Relaxed structures from a DFT study of a neutral Te atom on Ge's site in H-covered Ge(111)

They can include metastable forms and reference structures, such as a clean host or a free molecule. Learned potentials proposed many of the starting structures, and made any amorphous part.

A slab (Ge107H18Te), relaxed in r2SCAN+rVV10 with the first 27 atoms held:
126
Lattice="12.0007 0 0 -6.0004 10.3929 0 0 0 32.5" pbc="T T F"
H 0 2.309 6
H 4 2.309 6
H 8.001 2.309 6
H -2 5.774 6
H 2 5.774 6
H 6 5.774 6
H -4 9.238 6
H 0 9.238 6
H 4 9.238 6
Ge 0 2.309 7.54
Ge 4 2.309 7.54
Ge 8.001 2.309 7.54
Ge -2 5.774 7.54
Ge 2 5.774 7.54
Ge 6 5.774 7.54
Ge -4 9.238 7.54
Ge 0 9.238 7.54
Ge 4 9.238 7.54
Ge 2 1.155 8.357
Ge 6 1.155 8.357
Ge 10.001 1.155 8.357
Ge 0 4.619 8.357
Ge 4 4.619 8.357
Ge 8.001 4.619 8.357
Ge -2 8.083 8.357
Ge 2 8.083 8.357
Ge 6 8.083 8.357
Ge 1.998 1.108 10.785
Ge 6.004 1.153 10.799
Ge 9.992 1.153 10.798
Ge -0.04 4.642 10.787
Ge 4.039 4.644 10.785
Ge 8.001 4.623 10.801
Ge -2.003 8.081 10.801
Ge 1.998 8.091 10.798
Ge 6.004 8.082 10.799
Ge 2.005 3.461 11.378
Ge 6.011 3.455 11.625
Ge 9.997 3.452 11.631
Ge -3.997 6.927 11.632
Ge 0.009 6.938 11.631
Ge 3.999 6.942 11.624
Ge -1.987 10.389 11.625
Ge 2.003 10.392 11.633
Ge 5.988 10.388 11.624
Te 1.973 3.48 14.111
Ge 6.033 3.485 14.079
Ge 9.973 3.463 14.086
Ge -3.982 6.918 14.086
Ge -0.013 6.953 14.086
Ge 4.054 6.963 14.075
Ge 5.998 10.33 14.075
Ge -2.002 10.355 14.079
Ge 2.003 10.391 14.087
Ge 8 2.298 14.928
Ge -1.983 5.764 14.926
Ge 6.022 5.778 14.927
Ge -3.993 9.217 14.927
Ge 0.01 9.244 14.928
Ge 3.999 9.239 14.929
Ge -0.21 2.131 15.024
Ge 4.194 2.198 15.017
Ge 2.05 6.045 15.024
Ge -0.016 2.287 17.443
Ge 4.01 2.304 17.444
Ge 8.007 2.304 17.383
Ge -1.996 5.771 17.378
Ge 2.012 5.799 17.443
Ge 6.017 5.774 17.378
Ge -3.992 9.224 17.378
Ge 0.008 9.235 17.383
Ge 4.007 9.234 17.382
Ge 2.006 1.13 18.208
Ge 6.025 1.141 18.227
Ge 9.988 1.134 18.237
Ge 0.005 4.617 18.196
Ge 4.025 4.627 18.208
Ge 8.014 4.61 18.201
Ge -1.985 8.076 18.201
Ge 2.012 8.105 18.237
Ge 6.01 8.078 18.201
Ge 2.008 1.143 20.659
Ge 6.02 1.143 20.679
Ge 9.995 1.141 20.685
Ge 0.01 4.613 20.65
Ge 4.014 4.618 20.659
Ge 8.013 4.614 20.652
Ge -1.989 8.076 20.652
Ge 2.009 8.095 20.685
Ge 6.01 8.078 20.653
Ge -1.988 3.458 21.475
Ge 2.014 3.456 21.463
Ge 6.016 3.459 21.476
Ge -3.988 6.922 21.469
Ge 0.012 6.921 21.475
Ge 4.013 6.927 21.479
Ge -5.992 10.383 21.479
Ge -1.987 10.383 21.476
Ge 2.009 10.388 21.533
Ge -1.985 3.458 23.918
Ge 2.016 3.455 23.906
Ge 6.017 3.458 23.918
Ge -3.985 6.92 23.912
Ge 0.013 6.918 23.918
Ge 4.016 6.922 23.921
Ge -5.987 10.383 23.921
Ge -1.986 10.382 23.918
Ge 2.01 10.387 23.972
Ge 0.019 2.301 24.695
Ge 4.017 2.3 24.693
Ge 8.018 2.314 24.72
Ge -1.985 5.765 24.702
Ge 2.017 5.762 24.695
Ge 6.018 5.766 24.7
Ge -3.985 9.226 24.7
Ge 0.006 9.221 24.72
Ge 4.022 9.226 24.719
H 0.025 2.307 26.237
H 4.01 2.304 26.235
H -1.992 5.769 26.244
H 2.015 5.753 26.237
H 6.026 5.767 26.242
H -3.982 9.22 26.243
H 8.018 2.353 26.262
H -0.029 9.202 26.262
H 4.047 9.212 26.261

A slab (Ge107H18Te, net moment 0.9 μB), relaxed in r2SCAN+rVV10 with the first 27 atoms held:
126
Lattice="12.0007 0 0 -6.0004 10.3929 0 0 0 32.5" pbc="T T F"
H 0 2.309 6
H 4 2.309 6
H 8.001 2.309 6
H -2 5.774 6
H 2 5.774 6
H 6 5.774 6
H -4 9.238 6
H 0 9.238 6
H 4 9.238 6
Ge 0 2.309 7.54
Ge 4 2.309 7.54
Ge 8.001 2.309 7.54
Ge -2 5.774 7.54
Ge 2 5.774 7.54
Ge 6 5.774 7.54
Ge -4 9.238 7.54
Ge 0 9.238 7.54
Ge 4 9.238 7.54
Ge 2 1.155 8.357
Ge 6 1.155 8.357
Ge 10.001 1.155 8.357
Ge 0 4.619 8.357
Ge 4 4.619 8.357
Ge 8.001 4.619 8.357
Ge -2 8.083 8.357
Ge 2 8.083 8.357
Ge 6 8.083 8.357
Ge 1.999 1.111 10.782
Ge 6.004 1.153 10.8
Ge 9.994 1.153 10.799
Ge -0.037 4.64 10.783
Ge 4.039 4.643 10.782
Ge 8.002 4.621 10.803
Ge -2.002 8.081 10.803
Ge 1.998 8.09 10.8
Ge 6.003 8.082 10.801
Ge 2.006 3.462 11.364
Ge 6.009 3.456 11.629
Ge 9.999 3.453 11.633
Ge -3.997 6.926 11.634
Ge 0.008 6.935 11.633
Ge 3.998 6.939 11.627
Ge -1.989 10.39 11.628
Ge 2.002 10.391 11.635
Ge 5.991 10.39 11.626
Te 1.974 3.475 14.117
Ge 6.03 3.483 14.084
Ge 9.972 3.464 14.09
Ge -3.986 6.92 14.089
Ge -0.014 6.951 14.089
Ge 4.047 6.959 14.08
Ge 5.996 10.336 14.079
Ge -2.001 10.357 14.083
Ge 2.003 10.391 14.09
Ge 8 2.298 14.93
Ge -1.986 5.765 14.928
Ge 6.019 5.778 14.928
Ge -3.994 9.22 14.928
Ge 0.009 9.243 14.93
Ge 3.999 9.238 14.93
Ge -0.213 2.137 15.038
Ge 4.195 2.197 15.031
Ge 2.043 6.037 15.034
Ge 8.007 2.302 17.386
Ge -1.997 5.771 17.38
Ge 6.015 5.774 17.381
Ge -3.993 9.224 17.38
Ge 0.008 9.235 17.386
Ge 4.005 9.234 17.385
Ge -0.018 2.287 17.453
Ge 4.013 2.301 17.454
Ge 2.01 5.798 17.451
Ge 2.005 1.13 18.215
Ge 6.026 1.139 18.237
Ge 9.986 1.132 18.245
Ge 0.001 4.617 18.205
Ge 4.023 4.626 18.215
Ge 8.012 4.609 18.204
Ge -1.987 8.077 18.205
Ge 2.011 8.104 18.244
Ge 6.007 8.079 18.204
Ge 2.007 1.142 20.666
Ge 6.022 1.141 20.688
Ge 9.992 1.14 20.694
Ge 0.008 4.614 20.658
Ge 4.014 4.618 20.666
Ge 8.011 4.613 20.656
Ge -1.991 8.075 20.656
Ge 2.007 8.096 20.693
Ge 6.009 8.077 20.657
Ge -1.99 3.457 21.482
Ge 2.013 3.456 21.468
Ge 6.015 3.458 21.482
Ge -3.989 6.921 21.473
Ge 0.01 6.922 21.482
Ge 4.012 6.927 21.485
Ge -5.994 10.382 21.485
Ge -1.988 10.381 21.482
Ge 2.008 10.386 21.547
Ge -1.987 3.458 23.924
Ge 2.014 3.455 23.911
Ge 6.016 3.458 23.924
Ge -3.987 6.92 23.916
Ge 0.011 6.919 23.924
Ge 4.014 6.922 23.927
Ge -5.989 10.382 23.927
Ge -1.988 10.381 23.924
Ge 2.009 10.387 23.985
Ge 0.017 2.301 24.7
Ge 4.015 2.3 24.697
Ge 8.016 2.314 24.729
Ge -1.987 5.765 24.707
Ge 2.014 5.761 24.699
Ge 6.017 5.766 24.706
Ge -3.986 9.226 24.706
Ge 0.003 9.22 24.73
Ge 4.021 9.224 24.728
H 0.024 2.306 26.243
H 4.009 2.304 26.24
H -1.995 5.77 26.249
H 2.014 5.752 26.242
H 6.026 5.768 26.248
H -3.983 9.217 26.248
H 8.016 2.357 26.271
H -0.035 9.199 26.271
H 4.051 9.207 26.269

A slab (Ge107H18Te), relaxed in r2SCAN+rVV10 with the first 27 atoms held:
126
Lattice="12.0007 0 0 -6.0004 10.3929 0 0 0 32.5" pbc="T T F"
H 0 2.309 6
H 4 2.309 6
H 8.001 2.309 6
H -2 5.774 6
H 2 5.774 6
H 6 5.774 6
H -4 9.238 6
H 0 9.238 6
H 4 9.238 6
Ge 0 2.309 7.54
Ge 4 2.309 7.54
Ge 8.001 2.309 7.54
Ge -2 5.774 7.54
Ge 2 5.774 7.54
Ge 6 5.774 7.54
Ge -4 9.238 7.54
Ge 0 9.238 7.54
Ge 4 9.238 7.54
Ge 2 1.155 8.357
Ge 6 1.155 8.357
Ge 10.001 1.155 8.357
Ge 0 4.619 8.357
Ge 4 4.619 8.357
Ge 8.001 4.619 8.357
Ge -2 8.083 8.357
Ge 2 8.083 8.357
Ge 6 8.083 8.357
Ge 2.034 1.069 10.789
Ge 6.002 1.154 10.802
Ge 9.997 1.151 10.803
Ge -0.012 4.626 10.771
Ge 4.092 4.632 10.789
Ge 8.018 4.609 10.807
Ge -1.982 8.073 10.807
Ge 2.002 8.088 10.803
Ge 6.017 8.074 10.807
Ge 2.053 3.434 11.346
Ge 8.001 0 11.637
Ge -1.984 3.449 11.647
Ge -3.98 6.917 11.634
Ge 0.021 6.923 11.647
Ge 4.003 6.937 11.629
Ge 5.995 10.386 11.629
Ge 6.041 3.446 11.669
Ge -1.964 10.367 11.669
Te 1.266 3.888 13.804
Ge 7.983 0.01 14.092
Ge 3.983 0.112 14.121
Ge 5.895 3.424 14.121
Ge 9.908 3.438 14.111
Ge -3.971 6.912 14.09
Ge -0.023 7.022 14.111
Ge 4.081 6.951 14.086
Ge 6.022 10.312 14.086
Ge 7.915 2.311 14.921
Ge 3.752 2.453 14.859
Ge 6.041 5.738 14.911
Ge -1.971 5.757 14.92
Ge -3.949 9.221 14.911
Ge 3.989 9.245 14.917
Ge -0.044 9.312 14.921
Ge -0.235 2.13 15.045
Ge 2.038 6.067 15.046
Ge 4.033 2.291 17.31
Ge 7.995 2.297 17.375
Ge -1.995 5.771 17.371
Ge 6.013 5.767 17.366
Ge -3.988 9.231 17.366
Ge 0.008 9.25 17.375
Ge 4.013 9.231 17.376
Ge 0.021 2.272 17.464
Ge 2.044 5.775 17.464
Ge 2.062 1.14 18.205
Ge 9.987 1.139 18.221
Ge 6.006 1.152 18.223
Ge 0.006 4.616 18.192
Ge 4.044 4.573 18.205
Ge 8.012 4.607 18.191
Ge -1.984 8.08 18.191
Ge 2.007 8.103 18.221
Ge 6.017 8.074 18.188
Ge 0.023 4.606 20.644
Ge 8.019 4.608 20.642
Ge -1.981 8.074 20.642
Ge 6.017 8.074 20.639
Ge 2.027 1.137 20.65
Ge 6.026 1.14 20.668
Ge 10.005 1.138 20.668
Ge 4.029 4.605 20.65
Ge 2.017 8.088 20.668
Ge 2.027 3.449 21.458
Ge -1.98 3.454 21.462
Ge 6.027 3.45 21.477
Ge -3.981 6.918 21.456
Ge 0.019 6.916 21.462
Ge 4.021 6.918 21.462
Ge -5.98 10.381 21.462
Ge -1.975 10.377 21.477
Ge 2.016 10.384 21.513
Ge -1.977 3.452 23.905
Ge 2.025 3.45 23.9
Ge 6.027 3.452 23.917
Ge -3.978 6.916 23.899
Ge 0.022 6.915 23.905
Ge 4.025 6.916 23.904
Ge -5.978 10.378 23.904
Ge -1.976 10.376 23.917
Ge 2.025 10.379 23.953
Ge 0.026 2.296 24.684
Ge 4.024 2.296 24.691
Ge 8.029 2.303 24.709
Ge -1.978 5.761 24.686
Ge 2.025 5.759 24.684
Ge 6.026 5.763 24.69
Ge -3.978 9.222 24.69
Ge 0.02 9.217 24.709
Ge 4.034 9.219 24.707
H 0.03 2.295 26.226
H 4.019 2.299 26.233
H -1.98 5.762 26.228
H 2.028 5.755 26.226
H 6.032 5.772 26.233
H -3.983 9.212 26.233
H 4.064 9.201 26.249
H 8.04 2.33 26.251
H 0.002 9.194 26.251

A slab (Ge107H17Te), relaxed in r2SCAN+rVV10 with the first 27 atoms held:
125
Lattice="12.0007 0 0 -6.0004 10.3929 0 0 0 32.5" pbc="T T F"
H 0 2.309 6
H 4 2.309 6
H 8.001 2.309 6
H -2 5.774 6
H 2 5.774 6
H 6 5.774 6
H -4 9.238 6
H 0 9.238 6
H 4 9.238 6
Ge 0 2.309 7.54
Ge 4 2.309 7.54
Ge 8.001 2.309 7.54
Ge -2 5.774 7.54
Ge 2 5.774 7.54
Ge 6 5.774 7.54
Ge -4 9.238 7.54
Ge 0 9.238 7.54
Ge 4 9.238 7.54
Ge 2 1.155 8.357
Ge 6 1.155 8.357
Ge 10.001 1.155 8.357
Ge 0 4.619 8.357
Ge 4 4.619 8.357
Ge 8.001 4.619 8.357
Ge -2 8.083 8.357
Ge 2 8.083 8.357
Ge 6 8.083 8.357
Ge 1.999 1.156 10.795
Ge 5.999 1.157 10.794
Ge 9.999 1.155 10.795
Ge -0.002 4.62 10.796
Ge 3.999 4.62 10.795
Ge 7.998 4.619 10.794
Ge -2.003 8.085 10.795
Ge 1.998 8.085 10.796
Ge 5.999 8.084 10.795
Ge 0.001 -0.001 11.611
Ge 4.001 0.001 11.611
Ge 8 0.001 11.613
Ge -2.001 3.464 11.613
Ge 2 3.465 11.613
Ge 6.001 3.464 11.612
Ge -4 6.927 11.611
Ge -0.001 6.929 11.613
Ge 4 6.929 11.613
Ge 4 0.002 14.059
Ge 8.001 0 14.063
Ge -1.999 3.464 14.063
Ge 2 3.464 14.063
Ge 6 3.465 14.061
Ge -0.001 6.929 14.063
Ge 4.001 6.929 14.063
Ge 7.999 6.928 14.059
Ge -5.997 10.391 14.059
Ge 0.002 2.305 14.88
Ge 4.003 2.309 14.88
Ge 8.001 2.309 14.88
Ge -2.001 5.773 14.88
Ge 2.001 5.773 14.881
Ge 6.002 5.772 14.88
Ge -3.994 9.235 14.877
Ge 0 9.239 14.88
Ge 4.005 9.238 14.88
Ge -0.003 2.307 17.329
Ge 3.996 2.313 17.33
Ge 7.997 2.312 17.331
Ge -2.005 5.777 17.331
Ge 1.994 5.777 17.331
Ge 5.995 5.776 17.33
Ge -4.007 9.242 17.328
Ge -0.005 9.241 17.331
Ge 4.001 9.242 17.329
Ge 2.003 1.154 18.148
Ge 5.998 1.157 18.147
Ge 10 1.155 18.147
Ge -0.002 4.616 18.14
Ge 3.998 4.621 18.145
Ge 7.998 4.62 18.147
Ge -2.003 8.085 18.148
Ge 2.002 8.086 18.14
Ge 6.002 8.082 18.148
Ge 1.996 1.153 20.601
Ge 5.994 1.16 20.598
Ge 9.995 1.158 20.597
Ge -0.018 4.617 20.586
Ge 4 4.62 20.596
Ge 7.993 4.622 20.598
Ge -2.004 8.086 20.602
Ge 1.993 8.1 20.586
Ge 5.999 8.087 20.601
Ge 4 0.001 21.421
Ge 7.995 0.009 21.424
Ge 11.995 0.004 21.418
Ge 1.989 3.475 21.396
Ge 5.996 3.467 21.425
Ge 9.99 3.464 21.424
Ge 0.014 6.921 21.399
Ge 3.985 6.933 21.397
Ge 7.999 6.929 21.421
Ge 1.96 3.369 23.838
Ge 4.063 7.012 23.839
Ge 0.002 -0.001 23.855
Ge 7.997 0.016 23.867
Ge 5.984 3.474 23.869
Ge 9.984 3.459 23.867
Ge -3.994 6.938 23.862
Ge -0.027 6.942 23.856
Ge -2.005 10.383 23.862
Ge -0.032 2.284 24.664
Ge 4 2.296 24.659
Ge 7.985 2.318 24.661
Ge -2.006 5.755 24.666
Ge 6.011 5.781 24.659
Ge -4.001 9.239 24.659
Ge 0.013 9.251 24.665
Ge 4.007 9.279 24.664
Te 2.052 5.743 25.079
H -0.003 2.301 26.205
H 3.969 2.311 26.201
H 7.988 2.316 26.204
H -2.005 5.768 26.208
H 5.984 5.799 26.201
H -4.01 9.244 26.202
H 0.002 9.243 26.207
H 4.008 9.247 26.205
